First-principles data

r²SCAN predicts that the (101) face of Gd2OSe2 [Pnma] (terminated by Se (out of GdSe2) over GdSe (out of GdSe2) and GdSe) has a local moment on the gadolinium atoms nearest the surface of 6.82 μ_B.
r²SCAN gives the (010) face of AgRu2(P2O7)2 [P-1] (terminated by half a plane of AgRu over O) a local moment on the ruthenium atoms nearest the surface of 0.55 μ_B.
r²SCAN predicts that the (112) face of ordered MnNi2Ga0.5Al0.5 [P4/mmm] (terminated by Mn2Ni4GaAl over Mn2Ni4GaAl) has a local moment on the nickel atoms nearest the surface of 0.48 μ_B and a local moment on the manganese atoms nearest the surface of 3.92 μ_B.
r²SCAN+U gives the (11-20) face of Na2UF6 [P-3] (terminated by half a plane of F over half a plane of F and F) a local moment on the uranium atoms nearest the surface of 1.64 μ_B.
r²SCAN predicts that the (10-10) surface of hcp Ho [P63/mmc] (ending in Ho over Ho) (remark: 4f moments left out) has a local moment on the holmium atoms nearest the surface of 0.23 μ_B.
r²SCAN gives the (100) face of CuB2S4O16 [P-1] (terminated by O over O) a local moment on the copper atoms nearest the surface of 0.73 μ_B.
r²SCAN gives the (110) surface of VPd2 [Immm] (ending in VPd2 over VPd2) a local moment on the vanadium atoms nearest the surface of 2.11 μ_B.
r²SCAN+U gives the (01-12) surface of Ba3Ta2VO9 [P-3m1] (ending in half a plane of O over BaTaO) a local moment on the vanadium atoms nearest the surface of 2.09 μ_B.
r²SCAN predicts that the (001) face of BaMn2Sn2 [I4/mmm] (terminated by half a plane of Ba over Sn) has a local moment on the manganese atoms nearest the surface of 4.12 μ_B.
r²SCAN gives the (110) face of antiperovskite Mn3PtN (terminated by half a plane of Mn over MnPtN) a local moment on the manganese atoms nearest the surface of 3.83 μ_B.
r²SCAN predicts that the (100) face of manganese disulfide (MnS2) [Pnnm] (terminated by S over Mn) has a local moment on the manganese atoms nearest the surface of 3.26 μ_B.
r²SCAN predicts that the (211) face of bcc chromium (terminated by Cr over Cr) has a local moment on the chromium atoms nearest the surface of 3.27 μ_B.
r²SCAN+U+rVV10 predicts that the (101) face of Mn(OH)Cl [Pnma] (terminated by Cl over Cl and H) has a local moment on the manganese atoms nearest the surface of 4.19 μ_B.
r²SCAN+U gives the (31-2) surface of ZnNi4O5 [C2/m] (ending in ZnNi4O5 over ZnNi4O5) a local moment on the nickel atoms nearest the surface of 1.65 μ_B.
r²SCAN+rVV10 predicts that the (001) face of RuOF2 [Immm] (terminated by F over RuO) has a local moment on the ruthenium atoms nearest the surface of 0.55 μ_B.
r²SCAN+rVV10 predicts that the (011) surface of C28H26Mn2N4O10 [P-1] (ending in H (out of CH) over 2 H (out of C3H3O), 2 H, half a plane of C, C3HO (out of C3H3O), H, C (out of CH) and CHNO) has a local moment on the manganese atoms nearest the surface of 4.12 μ_B.
r²SCAN predicts that the (101) face of triclinic copper tungstate [P-1] (terminated by O over O) has a local moment on the copper atoms nearest the surface of 0.63 μ_B.
r²SCAN+rVV10 predicts that the (100) face of PbCl2-type europium(II) chloride (terminated by Cl over Cl) has a local moment on the europium atoms nearest the surface of 6.86 μ_B.
r²SCAN gives the (10-2) face of GdTa3O9 [P21/m] (terminated by 2 O over 2 O and O) a local moment on the gadolinium atoms nearest the surface of 6.87 μ_B.
r²SCAN predicts that the (10-14) face of rhombohedral LaCuO3 (terminated by O over LaCuO) has a local moment on the copper atoms nearest the surface of 0.21 μ_B.
r²SCAN+U gives the (110) face of beta-manganese pyrovanadate (terminated by O over O and Mn) a local moment on the manganese atoms nearest the surface of 4.08 μ_B.
r²SCAN+U predicts that the (10-14) surface of ilmenite NiTiO3 [R-3] (ending in O over 2 O) has a local moment on the nickel atoms nearest the surface of 1.65 μ_B.
r²SCAN gives the (210) surface of GeV4S8 [F-43m] (ending in S (out of VS) over S (out of 3 S), V, 2 S (out of 3 S), V (out of VS) and Ge) a local moment on the vanadium atoms nearest the surface of 0.72 μ_B.
r²SCAN predicts that the (11-20) face of Mn2Ge [P63/mmc] (terminated by Mn2Ge over Mn2Ge) has a local moment on the manganese atoms nearest the surface of 3.93 μ_B.